Relaxed structures from a DFT study of interstitial N at the threading edge (a-type) dislocation in SiC (P63mc)

They can include metastable forms and reference structures, such as a clean host or a free molecule. Learned potentials proposed many of the starting structures, and made any amorphous part.

The defect in the perfect supercell (C240NSi240, charge +2, net moment 1 μB), relaxed in r2SCAN:
481
Lattice="15.3883 -15.992 0 15.3883 15.992 0 0 0 10.0766" pbc="T T T"
Si 15.381 -10.632 0.008
Si 18.492 -10.592 0.012
Si 10.77 -7.996 0
Si 13.847 -7.988 0.003
Si 16.926 -7.978 0.005
Si 20.012 -7.973 0.004
Si 6.161 -5.338 0.002
Si 9.237 -5.335 0.002
Si 12.312 -5.33 0.001
Si 15.387 -5.325 0.002
Si 18.464 -5.322 0
Si 4.639 -2.686 0.008
Si 7.71 -2.675 0.005
Si 10.78 -2.668 0.003
Si 13.852 -2.664 0.001
Si 16.925 -2.662 -0.001
Si 6.23 -0.013 0.012
Si 9.26 -0.004 0.005
Si 12.321 -0.001 0.001
Si 15.39 0.001 -0.001
Si 4.668 2.694 0.018
Si 7.72 2.672 0.006
Si 10.784 2.666 0.001
Si 6.174 5.346 0.006
Si 9.242 5.333 0.001
Si 7.697 8.002 -0.001
Si 16.993 -13.057 0.135
Si 3.345 -0.078 0.134
C 0.015 0.009 1.824
C 13.846 -13.326 1.877
C 12.309 -10.662 1.886
C 15.388 -10.653 1.896
C 18.473 -10.646 1.899
C 7.693 -7.997 1.887
C 10.771 -7.997 1.888
C 13.847 -7.994 1.89
C 16.927 -7.991 1.893
C 20.008 -7.988 1.891
C 6.157 -5.334 1.889
C 9.234 -5.333 1.89
C 12.31 -5.331 1.89
C 15.387 -5.329 1.89
C 18.464 -5.328 1.889
C 21.542 -5.328 1.886
C 24.617 -5.333 1.881
C 4.624 -2.669 1.896
C 7.7 -2.668 1.894
C 10.775 -2.667 1.891
C 13.85 -2.665 1.889
C 16.925 -2.664 1.888
C 20.001 -2.664 1.885
C 23.076 -2.665 1.881
C 26.15 -2.67 1.874
C 6.174 -0.002 1.899
C 9.244 -0.001 1.893
C 12.315 0 1.889
C 15.389 0 1.887
C 18.463 0.001 1.885
C 21.537 0.001 1.882
C 24.611 0 1.877
C 27.683 -0.001 1.864
C 4.631 2.673 1.898
C 7.703 2.666 1.893
C 10.777 2.666 1.889
C 13.852 2.666 1.887
C 16.927 2.666 1.886
C 20.002 2.666 1.884
C 23.079 2.666 1.882
C 26.156 2.665 1.878
C 6.161 5.336 1.893
C 9.236 5.331 1.889
C 12.312 5.33 1.886
C 15.389 5.331 1.885
C 18.465 5.331 1.885
C 21.542 5.331 1.885
C 24.619 5.33 1.884
C 7.695 7.997 1.887
C 10.77 7.993 1.884
C 13.849 7.995 1.882
C 16.926 7.996 1.884
C 20.004 7.996 1.886
C 12.305 10.655 1.877
C 15.386 10.66 1.878
C 18.465 10.661 1.885
C 13.84 13.315 1.864
C 16.925 13.324 1.877
C 16.944 -13.287 1.962
C 3.121 -0.006 1.962
Si 15.376 -14.2 2.5
Si 13.842 -11.541 2.519
Si 9.231 -8.885 2.518
Si 12.307 -8.881 2.52
Si 15.384 -8.868 2.527
Si 18.471 -8.861 2.529
Si 21.548 -8.875 2.523
Si 7.698 -6.224 2.521
Si 10.773 -6.22 2.521
Si 13.848 -6.214 2.522
Si 16.926 -6.209 2.523
Si 20.004 -6.209 2.521
Si 23.078 -6.217 2.517
Si 6.169 -3.566 2.526
Si 9.242 -3.559 2.523
Si 12.314 -3.554 2.522
Si 15.388 -3.55 2.521
Si 21.537 -3.551 2.516
Si 24.608 -3.558 2.511
Si 18.463 -3.549 2.519
Si 1.546 -0.906 2.5
Si 7.719 -0.895 2.53
Si 10.784 -0.891 2.523
Si 13.854 -0.888 2.521
Si 16.926 -0.887 2.519
Si 19.999 -0.887 2.516
Si 23.07 -0.89 2.512
Si 26.138 -0.896 2.506
Si 29.206 -0.906 2.483
Si 6.178 1.779 2.531
Si 9.247 1.777 2.524
Si 12.318 1.776 2.521
Si 15.39 1.777 2.518
Si 18.464 1.777 2.517
Si 21.538 1.777 2.514
Si 24.611 1.776 2.511
Si 27.684 1.776 2.507
Si 7.704 4.446 2.524
Si 10.777 4.442 2.52
Si 13.852 4.441 2.518
Si 16.927 4.441 2.517
Si 20.002 4.442 2.516
Si 23.078 4.442 2.515
Si 26.153 4.443 2.515
Si 4.63 4.459 2.531
Si 9.234 7.108 2.518
Si 12.31 7.105 2.516
Si 15.387 7.105 2.515
Si 18.465 7.105 2.517
Si 21.542 7.106 2.518
Si 10.764 9.767 2.513
Si 13.844 9.767 2.511
Si 16.925 9.767 2.514
Si 20.006 9.767 2.519
Si 12.292 12.426 2.506
Si 15.38 12.427 2.507
Si 18.47 12.428 2.519
Si 16.93 -11.491 2.564
Si 4.67 -0.916 2.564
Si 3.112 1.796 2.554
C 15.385 -14.22 4.389
C 13.849 -11.551 4.413
C 16.928 -11.534 4.44
C 9.232 -8.885 4.412
C 12.31 -8.886 4.414
C 15.387 -8.882 4.42
C 18.466 -8.879 4.42
C 21.543 -8.883 4.416
C 7.694 -6.22 4.415
C 10.772 -6.221 4.415
C 13.848 -6.219 4.416
C 16.925 -6.218 4.416
C 20.002 -6.217 4.414
C 23.077 -6.22 4.41
C 6.157 -3.556 4.42
C 9.235 -3.556 4.417
C 12.311 -3.555 4.416
C 15.387 -3.554 4.415
C 18.462 -3.553 4.413
C 21.537 -3.554 4.41
C 24.611 -3.558 4.404
C 1.533 -0.888 4.389
C 4.632 -0.896 4.44
C 7.701 -0.89 4.421
C 10.776 -0.89 4.417
C 13.851 -0.889 4.415
C 16.925 -0.889 4.413
C 20 -0.889 4.41
C 23.073 -0.89 4.405
C 26.145 -0.894 4.397
C 29.211 -0.903 4.361
C 3.086 1.782 4.43
C 6.16 1.776 4.423
C 9.237 1.776 4.418
C 12.313 1.776 4.415
C 15.389 1.777 4.413
C 18.464 1.777 4.411
C 21.54 1.777 4.409
C 24.617 1.776 4.405
C 27.695 1.774 4.401
C 4.618 4.445 4.423
C 7.696 4.442 4.417
C 10.773 4.442 4.414
C 13.85 4.442 4.412
C 16.927 4.442 4.411
C 20.003 4.443 4.41
C 23.08 4.442 4.41
C 26.158 4.441 4.409
C 9.231 7.106 4.412
C 12.309 7.107 4.41
C 15.387 7.107 4.41
C 18.465 7.108 4.411
C 21.542 7.108 4.412
C 10.765 9.769 4.406
C 13.846 9.772 4.405
C 16.925 9.773 4.408
C 20.004 9.773 4.413
C 12.297 12.43 4.397
C 15.384 12.437 4.401
C 18.465 12.44 4.412
Si 13.839 -13.325 5.024
Si 16.924 -13.317 5.014
Si 12.303 -10.659 5.035
Si 15.377 -10.65 5.049
Si 18.476 -10.646 5.05
Si 10.768 -7.996 5.038
Si 13.844 -7.991 5.041
Si 16.925 -7.988 5.043
Si 20.008 -7.988 5.04
Si 6.157 -5.337 5.04
Si 9.234 -5.333 5.04
Si 12.309 -5.33 5.04
Si 15.386 -5.327 5.04
Si 18.464 -5.326 5.039
Si 21.541 -5.328 5.036
Si 24.615 -5.334 5.031
Si 4.621 -2.68 5.049
Si 7.701 -2.67 5.043
Si 10.776 -2.667 5.041
Si 13.85 -2.665 5.039
Si 16.925 -2.663 5.038
Si 20 -2.664 5.035
Si 23.073 -2.666 5.031
Si 26.145 -2.673 5.024
Si 3.086 -0.008 5.014
Si 6.175 0.001 5.05
Si 9.245 0 5.042
Si 12.316 0 5.039
Si 15.389 0.001 5.037
Si 18.462 0.001 5.035
Si 21.535 0 5.032
Si 24.605 -0.002 5.026
Si 27.674 -0.006 5.009
Si 30.736 -0.023 4.954
Si 4.632 2.673 5.048
Si 7.707 2.668 5.043
Si 10.779 2.666 5.039
Si 13.853 2.665 5.037
Si 16.927 2.665 5.036
Si 20.001 2.665 5.034
Si 23.075 2.666 5.032
Si 26.149 2.666 5.028
Si 6.164 5.337 5.042
Si 9.239 5.332 5.038
Si 12.314 5.33 5.036
Si 15.389 5.329 5.035
Si 18.465 5.329 5.035
Si 21.54 5.33 5.035
Si 24.615 5.331 5.034
Si 7.695 7.998 5.037
Si 10.77 7.992 5.034
Si 13.848 7.992 5.032
Si 16.926 7.991 5.033
Si 20.003 7.992 5.036
Si 23.08 7.994 5.037
Si 12.301 10.651 5.026
Si 15.384 10.653 5.028
Si 18.465 10.654 5.035
Si 13.831 13.31 5.009
Si 16.924 13.318 5.024
C 30.698 -0.045 6.821
C 13.847 -13.33 6.921
C 16.92 -13.341 6.924
C 12.309 -10.663 6.924
C 15.387 -10.667 6.938
C 18.466 -10.662 6.935
C 7.693 -7.996 6.926
C 10.771 -7.997 6.926
C 13.849 -7.998 6.929
C 16.926 -7.996 6.931
C 20.004 -7.994 6.928
C 6.154 -5.33 6.928
C 9.233 -5.332 6.928
C 12.31 -5.332 6.928
C 15.386 -5.331 6.928
C 18.463 -5.33 6.927
C 21.539 -5.331 6.923
C 24.614 -5.334 6.919
C 4.612 -2.663 6.938
C 7.695 -2.666 6.931
C 10.773 -2.667 6.929
C 13.849 -2.666 6.927
C 16.924 -2.666 6.926
C 19.999 -2.666 6.923
C 23.073 -2.667 6.919
C 26.145 -2.673 6.912
C 3.063 0.001 6.924
C 6.157 0 6.935
C 9.237 -0.001 6.93
C 12.313 -0.001 6.927
C 15.388 0 6.926
C 18.462 0 6.923
C 21.536 -0.001 6.92
C 24.606 -0.004 6.914
C 27.671 -0.012 6.898
C 4.621 2.667 6.94
C 7.699 2.666 6.931
C 10.775 2.665 6.928
C 13.851 2.665 6.925
C 16.927 2.666 6.924
C 20.002 2.666 6.922
C 23.078 2.665 6.92
C 26.155 2.664 6.917
C 6.158 5.332 6.931
C 9.234 5.33 6.927
C 12.311 5.33 6.924
C 15.389 5.331 6.923
C 18.465 5.331 6.923
C 21.542 5.331 6.923
C 24.619 5.331 6.923
C 7.692 7.996 6.925
C 10.768 7.992 6.922
C 13.848 7.995 6.921
C 16.926 7.996 6.922
C 20.004 7.997 6.924
C 12.3 10.652 6.914
C 15.385 10.66 6.917
C 18.464 10.662 6.924
C 13.825 13.31 6.898
C 16.923 13.327 6.921
Si 1.452 0.838 7.285
Si 12.298 -12.436 7.55
Si 26.149 -4.45 7.547
Si 24.606 -1.78 7.546
Si 27.675 -1.79 7.535
Si 23.068 0.889 7.549
Si 26.134 0.886 7.538
Si 29.189 0.88 7.508
Si 13.835 11.53 7.538
Si 16.924 11.539 7.549
Si 15.357 14.178 7.508
Si 15.383 -12.441 7.558
Si 18.477 -12.432 7.55
Si 10.766 -9.772 7.555
Si 13.842 -9.77 7.559
Si 16.926 -9.765 7.561
Si 20.013 -9.764 7.559
Si 9.231 -7.109 7.558
Si 12.307 -7.106 7.559
Si 15.385 -7.103 7.56
Si 18.466 -7.102 7.56
Si 21.545 -7.103 7.557
Si 4.616 -4.45 7.558
Si 7.696 -4.446 7.56
Si 10.773 -4.443 7.56
Si 13.848 -4.441 7.559
Si 16.925 -4.439 7.558
Si 20.001 -4.44 7.556
Si 23.076 -4.443 7.552
Si 3.073 -1.781 7.558
Si 6.163 -1.782 7.561
Si 9.239 -1.779 7.561
Si 12.313 -1.777 7.559
Si 15.388 -1.776 7.558
Si 18.462 -1.775 7.556
Si 21.535 -1.776 7.552
Si 4.628 0.893 7.551
Si 7.708 0.891 7.56
Si 10.78 0.889 7.559
Si 13.853 0.889 7.558
Si 16.925 0.889 7.556
Si 19.998 0.889 7.554
Si 6.172 3.562 7.563
Si 9.243 3.556 7.56
Si 12.316 3.554 7.557
Si 15.39 3.553 7.556
Si 18.464 3.554 7.555
Si 21.538 3.554 7.553
Si 24.612 3.555 7.551
Si 7.702 6.223 7.559
Si 10.775 6.217 7.556
Si 13.851 6.216 7.554
Si 16.927 6.216 7.554
Si 20.003 6.217 7.555
Si 23.078 6.219 7.555
Si 9.232 8.883 7.554
Si 12.306 8.876 7.55
Si 15.387 8.878 7.551
Si 18.465 8.879 7.554
Si 21.542 8.881 7.557
N 1.087 0.628 9.051
C 12.314 -12.441 9.445
C 23.079 -4.442 9.446
C 26.152 -4.449 9.441
C 18.462 -1.776 9.45
C 21.537 -1.776 9.447
C 24.609 -1.778 9.441
C 27.678 -1.788 9.433
C 16.926 0.89 9.45
C 19.999 0.89 9.448
C 23.069 0.89 9.444
C 26.128 0.89 9.433
C 29.164 0.883 9.416
C 15.39 3.555 9.45
C 18.465 3.555 9.449
C 21.541 3.555 9.447
C 24.618 3.555 9.445
C 10.774 6.217 9.45
C 13.851 6.219 9.448
C 16.927 6.22 9.448
C 20.003 6.22 9.449
C 23.081 6.219 9.449
C 9.233 8.883 9.448
C 12.306 8.875 9.444
C 15.389 8.883 9.445
C 18.465 8.886 9.449
C 13.835 11.523 9.433
C 16.927 11.555 9.444
C 15.346 14.155 9.416
C 15.409 -12.447 9.466
C 18.526 -12.382 9.453
C 10.771 -9.775 9.45
C 13.847 -9.773 9.454
C 16.93 -9.766 9.458
C 20.025 -9.752 9.455
C 9.233 -7.109 9.452
C 12.309 -7.109 9.453
C 15.386 -7.106 9.455
C 18.467 -7.104 9.455
C 21.548 -7.101 9.451
C 4.616 -4.445 9.453
C 7.696 -4.445 9.454
C 10.772 -4.444 9.454
C 13.848 -4.442 9.454
C 16.925 -4.441 9.453
C 20.002 -4.44 9.45
C 3.081 -1.755 9.466
C 6.164 -1.778 9.459
C 9.238 -1.778 9.456
C 12.312 -1.777 9.454
C 15.387 -1.776 9.452
C 4.697 0.912 9.453
C 7.724 0.894 9.456
C 10.783 0.89 9.454
C 13.853 0.889 9.452
C 6.181 3.567 9.458
C 9.244 3.556 9.454
C 12.316 3.555 9.451
C 7.703 6.224 9.453
C 21.543 8.884 9.451
C 1.971 1.138 9.809
Si 13.838 -13.328 10.074
Si 12.304 -10.659 10.075
Si 7.694 -7.998 10.075
Si 21.541 -5.324 10.074
Si 24.613 -5.334 10.07
Si 19.999 -2.662 10.073
Si 23.07 -2.666 10.069
Si 26.135 -2.677 10.063
Si 30.532 -0.14 10.057
Si 18.462 0.001 10.074
Si 21.532 0.001 10.071
Si 24.594 -0.003 10.066
Si 27.626 -0.016 10.058
Si 13.854 2.665 10.075
Si 16.927 2.666 10.074
Si 20.001 2.666 10.072
Si 23.075 2.666 10.07
Si 26.148 2.667 10.067
Si 12.315 5.33 10.074
Si 15.39 5.329 10.073
Si 18.465 5.33 10.073
Si 21.541 5.331 10.073
Si 24.616 5.331 10.073
Si 10.769 7.991 10.072
Si 13.848 7.991 10.071
Si 16.927 7.992 10.072
Si 20.004 7.993 10.074
Si 12.294 10.643 10.066
Si 15.384 10.652 10.067
Si 18.465 10.655 10.075
Si 13.799 13.273 10.058
Si 16.921 13.318 10.074

The defect in the perfect supercell (C240NSi240, charge +2, net moment 1 μB), relaxed in r2SCAN:
481
Lattice="15.3883 -15.992 0 15.3883 15.992 0 0 0 10.0766" pbc="T T T"
Si 13.86 -13.302 0.005
Si 16.932 -13.32 0.001
Si 12.31 -10.653 0.002
Si 15.388 -10.653 -0.001
Si 7.698 -7.995 0.002
Si 10.772 -7.992 0.001
Si 24.367 -5.476 0.02
Si 6.168 -5.331 0.003
Si 9.237 -5.329 0.001
Si 4.631 -2.664 0.003
Si 7.701 -2.664 0
Si 23.073 -2.666 0
Si 0.021 0.017 0.007
Si 3.089 0.003 0.002
Si 6.162 0 -0.001
Si 21.54 0.002 0
Si 24.624 0.023 0.01
Si 27.731 0.07 0.013
Si 13.851 2.665 -0.001
Si 16.929 2.666 0
Si 20.006 2.666 0.001
Si 23.084 2.671 0.004
Si 26.162 2.683 0.006
Si 12.312 5.327 0
Si 15.395 5.329 0.003
Si 18.472 5.328 0.003
Si 21.548 5.331 0.003
Si 24.622 5.337 0.003
Si 10.767 7.989 0
Si 13.872 7.987 0.01
Si 16.945 7.988 0.007
Si 20.015 7.994 0.004
Si 15.467 10.653 0.013
Si 18.497 10.659 0.007
Si 16.956 13.334 0.008
Si 13.905 13.357 0.018
Si 26.248 -2.405 0.136
Si 12.581 10.606 0.135
C 13.855 -13.318 1.893
C 16.93 -13.325 1.889
C 12.311 -10.658 1.89
C 15.388 -10.658 1.887
C 18.463 -10.663 1.883
C 7.697 -7.996 1.891
C 10.772 -7.994 1.889
C 13.847 -7.994 1.887
C 16.922 -7.995 1.883
C 19.995 -8 1.876
C 6.162 -5.33 1.891
C 9.236 -5.33 1.889
C 12.309 -5.329 1.887
C 15.383 -5.329 1.884
C 18.456 -5.33 1.878
C 21.528 -5.332 1.866
C 24.62 -5.331 1.855
C 4.624 -2.664 1.891
C 7.699 -2.664 1.889
C 10.774 -2.664 1.887
C 13.849 -2.663 1.886
C 16.925 -2.664 1.883
C 20.002 -2.665 1.88
C 23.08 -2.665 1.878
C 0.008 0.006 1.895
C 3.083 0.001 1.89
C 6.159 0 1.888
C 9.236 0.001 1.887
C 12.312 0.002 1.886
C 15.388 0.002 1.886
C 18.466 0.001 1.886
C 21.544 -0.001 1.887
C 24.624 0.006 1.897
C 27.709 0.017 1.901
C 4.617 2.663 1.885
C 7.695 2.665 1.884
C 10.773 2.667 1.885
C 13.85 2.667 1.887
C 16.928 2.666 1.888
C 20.006 2.664 1.889
C 23.083 2.667 1.891
C 26.162 2.67 1.895
C 6.151 5.324 1.879
C 9.232 5.33 1.88
C 12.312 5.332 1.887
C 15.391 5.33 1.891
C 18.469 5.329 1.891
C 21.546 5.33 1.891
C 24.622 5.332 1.891
C 7.685 7.984 1.866
C 10.771 7.994 1.878
C 13.858 7.995 1.896
C 16.935 7.995 1.895
C 20.01 7.995 1.892
C 15.41 10.66 1.901
C 18.48 10.661 1.894
C 13.866 13.335 1.899
C 16.939 13.329 1.895
C 26.178 -2.626 1.953
C 12.354 10.657 1.952
Si 15.394 -14.206 2.524
Si 13.851 -11.539 2.523
Si 16.924 -11.548 2.518
Si 9.235 -8.881 2.522
Si 12.309 -8.88 2.521
Si 15.383 -8.881 2.518
Si 18.454 -8.888 2.513
Si 21.525 -8.898 2.508
Si 7.701 -6.218 2.522
Si 10.773 -6.217 2.52
Si 13.845 -6.217 2.518
Si 16.915 -6.22 2.514
Si 19.982 -6.226 2.507
Si 23.045 -6.24 2.497
Si 6.164 -3.554 2.522
Si 9.237 -3.553 2.52
Si 12.31 -3.553 2.518
Si 15.384 -3.552 2.516
Si 18.457 -3.553 2.513
Si 21.53 -3.554 2.509
Si 24.61 -3.54 2.502
Si 1.551 -0.884 2.526
Si 4.624 -0.888 2.521
Si 7.699 -0.889 2.519
Si 10.774 -0.888 2.518
Si 13.849 -0.888 2.518
Si 16.924 -0.887 2.517
Si 20 -0.886 2.516
Si 23.078 -0.88 2.52
Si 29.253 -0.871 2.532
Si 3.08 1.778 2.52
Si 6.157 1.775 2.517
Si 9.234 1.775 2.517
Si 12.312 1.775 2.518
Si 15.389 1.776 2.519
Si 18.466 1.777 2.519
Si 21.542 1.781 2.521
Si 24.62 1.793 2.527
Si 27.707 1.8 2.53
Si 4.61 4.437 2.515
Si 7.69 4.436 2.513
Si 10.772 4.438 2.516
Si 13.853 4.438 2.52
Si 16.932 4.439 2.522
Si 20.008 4.442 2.522
Si 23.084 4.447 2.523
Si 26.161 4.452 2.524
Si 9.226 7.097 2.509
Si 12.317 7.099 2.52
Si 15.403 7.098 2.527
Si 18.477 7.104 2.525
Si 21.55 7.108 2.523
Si 10.778 9.756 2.502
Si 16.954 9.768 2.531
Si 20.019 9.771 2.525
Si 15.413 12.441 2.533
Si 18.482 12.439 2.526
Si 26.166 -0.833 2.563
Si 13.902 9.75 2.562
Si 12.346 12.458 2.552
C 15.389 -14.213 4.418
C 16.924 -11.55 4.412
C 13.849 -11.547 4.416
C 9.234 -8.885 4.416
C 12.309 -8.884 4.415
C 15.384 -8.884 4.411
C 18.457 -8.888 4.406
C 21.53 -8.893 4.398
C 7.697 -6.22 4.416
C 10.772 -6.219 4.414
C 13.846 -6.219 4.412
C 16.919 -6.22 4.407
C 19.989 -6.224 4.398
C 23.05 -6.237 4.368
C 6.16 -3.554 4.416
C 9.235 -3.553 4.414
C 12.311 -3.553 4.412
C 15.387 -3.553 4.41
C 18.463 -3.554 4.407
C 21.541 -3.557 4.403
C 24.619 -3.558 4.391
C 1.542 -0.888 4.419
C 4.62 -0.888 4.415
C 7.697 -0.888 4.413
C 10.773 -0.887 4.412
C 13.85 -0.887 4.412
C 16.927 -0.887 4.411
C 20.005 -0.889 4.41
C 23.084 -0.889 4.413
C 26.163 -0.872 4.439
C 29.242 -0.885 4.425
C 3.077 1.776 4.414
C 6.156 1.777 4.412
C 9.234 1.778 4.411
C 12.312 1.778 4.412
C 15.389 1.778 4.413
C 18.467 1.777 4.414
C 21.545 1.776 4.415
C 24.622 1.778 4.421
C 27.702 1.783 4.422
C 4.611 4.438 4.408
C 7.692 4.442 4.407
C 10.772 4.444 4.41
C 13.85 4.444 4.414
C 16.929 4.443 4.416
C 20.007 4.441 4.416
C 23.084 4.442 4.417
C 26.16 4.444 4.418
C 9.229 7.108 4.403
C 12.312 7.11 4.413
C 15.392 7.107 4.421
C 18.47 7.107 4.419
C 21.546 7.107 4.417
C 10.768 9.774 4.39
C 13.866 9.767 4.439
C 16.936 9.772 4.423
C 20.011 9.772 4.418
C 12.32 12.443 4.429
C 15.395 12.439 4.426
C 18.472 12.438 4.419
Si 13.855 -13.318 5.042
Si 16.93 -13.324 5.039
Si 12.31 -10.656 5.04
Si 15.387 -10.658 5.037
Si 18.461 -10.664 5.033
Si 7.697 -7.995 5.041
Si 10.771 -7.994 5.039
Si 13.846 -7.994 5.037
Si 16.918 -7.996 5.032
Si 19.99 -8.003 5.025
Si 24.578 -5.355 4.952
Si 6.163 -5.33 5.041
Si 9.236 -5.33 5.039
Si 12.309 -5.329 5.037
Si 15.381 -5.329 5.034
Si 18.45 -5.332 5.028
Si 21.517 -5.337 5.013
Si 4.626 -2.664 5.041
Si 7.7 -2.665 5.039
Si 10.773 -2.665 5.037
Si 13.847 -2.664 5.036
Si 16.921 -2.664 5.033
Si 19.995 -2.664 5.03
Si 23.074 -2.663 5.024
Si 26.159 -2.655 5.011
Si 0.011 0.007 5.044
Si 3.085 0.002 5.04
Si 6.16 -0.001 5.037
Si 9.236 -0.001 5.036
Si 12.311 -0.001 5.036
Si 15.386 0 5.036
Si 18.462 0.002 5.035
Si 21.538 0.003 5.036
Si 24.613 0.011 5.05
Si 4.617 2.662 5.035
Si 7.695 2.661 5.034
Si 10.773 2.662 5.035
Si 13.85 2.663 5.037
Si 16.927 2.664 5.038
Si 20.003 2.666 5.039
Si 23.08 2.67 5.042
Si 26.161 2.673 5.044
Si 6.147 5.32 5.028
Si 9.23 5.323 5.03
Si 12.311 5.324 5.035
Si 15.391 5.326 5.041
Si 18.469 5.329 5.041
Si 21.545 5.332 5.041
Si 24.621 5.334 5.041
Si 7.675 7.978 5.013
Si 10.77 7.988 5.024
Si 13.856 7.983 5.049
Si 16.936 7.993 5.045
Si 20.011 7.995 5.042
Si 12.32 10.655 5.011
Si 18.48 10.662 5.044
Si 16.942 13.331 5.044
Si 27.711 0.016 5.051
Si 15.41 10.663 5.051
Si 13.867 13.335 5.05
C 24.539 -5.378 6.815
C 13.85 -13.324 6.93
C 16.927 -13.326 6.927
C 12.31 -10.66 6.928
C 15.386 -10.661 6.925
C 18.46 -10.664 6.921
C 7.696 -7.996 6.929
C 10.771 -7.996 6.927
C 13.846 -7.996 6.925
C 16.919 -7.997 6.92
C 19.99 -8.003 6.913
C 23.058 -8.014 6.901
C 6.16 -5.331 6.929
C 9.235 -5.33 6.927
C 12.309 -5.33 6.925
C 15.382 -5.33 6.922
C 18.452 -5.333 6.915
C 21.515 -5.342 6.901
C 4.622 -2.665 6.929
C 7.698 -2.665 6.927
C 10.773 -2.664 6.925
C 13.849 -2.664 6.924
C 16.925 -2.664 6.922
C 20.002 -2.666 6.919
C 23.082 -2.669 6.922
C 26.155 -2.671 6.921
C 0.004 0.002 6.932
C 3.081 0 6.928
C 6.158 0 6.926
C 9.235 0.001 6.925
C 12.312 0.002 6.925
C 15.389 0.002 6.924
C 18.466 0.001 6.924
C 21.544 -0.001 6.925
C 24.622 -0.005 6.939
C 27.701 0 6.936
C 4.615 2.662 6.923
C 7.695 2.665 6.922
C 10.773 2.667 6.923
C 13.85 2.667 6.926
C 16.928 2.667 6.927
C 20.006 2.665 6.928
C 23.084 2.663 6.931
C 26.161 2.666 6.932
C 6.146 5.322 6.916
C 9.231 5.33 6.919
C 12.311 5.333 6.925
C 15.389 5.333 6.93
C 18.468 5.331 6.929
C 21.545 5.329 6.93
C 24.622 5.33 6.93
C 10.769 7.998 6.921
C 13.847 8 6.939
C 16.93 7.996 6.933
C 20.008 7.995 6.93
C 12.304 10.659 6.921
C 15.392 10.662 6.937
C 18.472 10.661 6.931
C 13.855 13.329 6.944
C 16.934 13.328 6.933
Si 26.074 -4.493 7.275
Si 19.995 -9.781 7.548
Si 18.451 -7.11 7.548
Si 21.52 -7.12 7.536
Si 23.035 -4.452 7.505
Si 19.979 -4.443 7.539
Si 7.681 6.199 7.54
Si 9.201 8.849 7.505
Si 12.313 -12.432 7.561
Si 15.392 -12.433 7.559
Si 18.466 -12.44 7.555
Si 10.771 -9.769 7.56
Si 13.848 -9.77 7.558
Si 16.922 -9.773 7.554
Si 9.234 -7.106 7.559
Si 12.308 -7.105 7.557
Si 15.381 -7.106 7.554
Si 4.628 -4.441 7.561
Si 7.7 -4.441 7.559
Si 10.772 -4.441 7.557
Si 13.844 -4.44 7.555
Si 16.914 -4.441 7.551
Si 3.091 -1.774 7.561
Si 6.163 -1.776 7.559
Si 9.237 -1.777 7.557
Si 12.311 -1.776 7.556
Si 15.385 -1.775 7.555
Si 18.458 -1.774 7.552
Si 21.533 -1.774 7.55
Si 24.617 -1.779 7.554
Si 27.712 -1.768 7.557
Si 1.548 0.893 7.56
Si 4.622 0.887 7.557
Si 7.698 0.886 7.556
Si 10.774 0.887 7.556
Si 13.849 0.888 7.556
Si 16.925 0.89 7.556
Si 20.001 0.89 7.557
Si 23.078 0.891 7.56
Si 26.162 0.897 7.563
Si 29.249 0.899 7.562
Si 6.153 3.545 7.552
Si 9.233 3.548 7.552
Si 12.311 3.55 7.556
Si 15.389 3.552 7.558
Si 18.466 3.553 7.559
Si 21.543 3.555 7.56
Si 24.621 3.558 7.562
Si 10.77 6.21 7.55
Si 13.851 6.214 7.559
Si 16.932 6.216 7.561
Si 20.008 6.219 7.561
Si 23.084 6.221 7.561
Si 12.308 8.882 7.554
Si 15.399 8.881 7.563
Si 18.475 8.884 7.562
Si 21.549 8.885 7.561
Si 13.865 11.555 7.557
Si 16.945 11.553 7.562
Si 15.408 14.224 7.565
C 25.763 -4.671 9.135
C 18.468 -12.438 9.449
C 16.925 -9.771 9.448
C 19.999 -9.779 9.443
C 15.383 -7.106 9.448
C 18.455 -7.108 9.443
C 21.524 -7.118 9.434
C 13.846 -4.44 9.449
C 16.916 -4.439 9.445
C 19.976 -4.439 9.435
C 23.011 -4.443 9.414
C 15.387 -1.774 9.449
C 18.465 -1.774 9.447
C 21.55 -1.779 9.446
C 7.698 0.889 9.45
C 10.774 0.891 9.45
C 6.154 3.546 9.446
C 9.236 3.554 9.447
C 7.683 6.195 9.435
C 10.775 6.227 9.445
C 9.197 8.824 9.414
C 12.314 -12.434 9.456
C 15.395 -12.429 9.453
C 10.771 -9.771 9.454
C 13.849 -9.77 9.452
C 9.234 -7.106 9.454
C 12.309 -7.106 9.452
C 4.631 -4.44 9.455
C 7.7 -4.441 9.453
C 10.773 -4.44 9.451
C 3.092 -1.773 9.456
C 6.163 -1.775 9.453
C 9.237 -1.775 9.451
C 12.312 -1.774 9.45
C 24.657 -1.807 9.464
C 27.76 -1.713 9.46
C 1.55 0.895 9.455
C 4.622 0.888 9.451
C 13.85 0.892 9.45
C 16.927 0.891 9.451
C 20.007 0.887 9.451
C 23.087 0.882 9.455
C 26.167 0.896 9.46
C 29.262 0.913 9.457
C 12.312 3.558 9.45
C 15.388 3.557 9.453
C 18.468 3.553 9.454
C 21.546 3.551 9.455
C 24.622 3.555 9.456
C 13.847 6.226 9.455
C 16.931 6.218 9.456
C 20.008 6.217 9.455
C 23.084 6.219 9.455
C 12.304 8.93 9.464
C 15.4 8.886 9.46
C 18.474 8.884 9.457
C 21.548 8.885 9.455
C 13.937 11.569 9.46
C 16.963 11.557 9.457
C 15.417 14.23 9.459
N 26.676 -4.145 9.836
Si 18.459 -10.664 10.072
Si 13.845 -7.992 10.075
Si 16.916 -7.996 10.071
Si 19.98 -8.008 10.065
Si 12.308 -5.329 10.075
Si 15.378 -5.329 10.073
Si 18.439 -5.333 10.068
Si 21.471 -5.348 10.061
Si 10.774 -2.664 10.075
Si 13.848 -2.664 10.074
Si 16.921 -2.663 10.072
Si 19.995 -2.662 10.069
Si 9.237 0 10.075
Si 12.312 0 10.075
Si 15.387 0.001 10.074
Si 18.463 0.002 10.074
Si 4.616 2.661 10.074
Si 7.695 2.662 10.072
Si 10.774 2.663 10.074
Si 6.14 5.313 10.069
Si 9.232 5.323 10.069
Si 7.642 7.944 10.061
